PBEsol+DMFT at 300 K, paramagnetic, with an assumed rate for phonons run on Sr2MnRuO6 (I4/m), double counting: following, bands: pbesol, kelvin: 300 (remark: sensitive to the assumed scattering) finished: DMFT thermopower in the paramagnetic state at room temperature = 80.7 μV/K